DFT results

Calculations on a ZrNiIr(101̄0) slab (P6₃/mmc) (spin-paired calculation) with r²SCAN yield a surface energy of 2.1 J/m2.